Calculated properties

SnGa₄Sb₂Te (I4̄2m), Liᵢ defect; the study of a defect (r2SCAN+rVV10, against HSE06's band edges); formation energy of the defect with the Fermi level at mid-gap, under growth conditions that favour it 0.88 eV; formation energy of the interstitial with the Fermi level at midgap, referenced to the pure element -0.47 eV
RbCu2Se2 (I4/mmm); r2SCAN+rVV10; heat of formation -0.7 eV atom⁻¹
Zr₃Te₂ (I4/mmm); r2SCAN; bulk modulus B 41 GPa
Pt₅B₂ (C2/c); r2SCAN+rVV10; bulk modulus B 251 GPa
Ho8Cr7SbO32 (I222); r2SCAN+U (remark: 4f moments left out); magnetization M 0.1 μB per atom
Mg₄TeSe₂S(230) surface (Pmn2₁); r2SCAN; surface energy γ 0.5 J m⁻²
luzonite-type InGa3P4 (P-43m); DD-r2SCANH with spin-orbit coupling; calculated bandgap 2.1 eV
Sb₁₆Se₂₁S₃ (P1̄), Fᵢ defect; the study of a defect (r2SCAN+rVV10, against HSE06's band edges); formation energy of the defect with the Fermi level at mid-gap, under growth conditions that favour it 0.37 eV; formation energy of the interstitial with the Fermi level at midgap, referenced to the pure element -2.74 eV
La₂S₃(013) surface (Pnma); r2SCAN (remark: on (013), next to La and S); dissociation barrier of adsorbed H₂ (r2SCAN) 0.57 eV; r2SCAN E_act for surface dissociation of H₂ (gas-phase initial state) 0.468 eV; final-state energy for H₂ dissociation onto adjacent sites (r2SCAN) -0.01 eV; DFT-r2SCAN transition-state energy for bond cleavage in H₂ 0.47 eV
Ru₂Hg₂O₇ (Fd3̄m); r2SCAN+rVV10; bulk modulus B 188 GPa
Al₂CaSe₄ (Fddd); HSE06; heat of formation -1.4 eV atom⁻¹
Pd₅Ti₃ (P4/mmm); r2SCAN; average volume per atom 15 A^3/atom
CsCl-type AgSc; PBEsol; bulk modulus B 93 GPa
pyrite-type MgSe₂; r2SCAN+rVV10, without spin-orbit coupling, at 300 K; DOS effective mass of electrons m_de 3.08 m₀; valence-band DOS effective mass 3.85 m₀
TlCuPS3 (P21/c); r2SCAN; average volume per atom 23 A^3/atom
SnInCuS₄ (I4̄); r2SCAN+rVV10; heat of formation -0.5 eV atom⁻¹